crystal; symmetry; method; average distance from the Al site to its first coordination shell [Å]
Al4PN2Sb; Pm, #6; r2SCAN meta-GGA; 1.934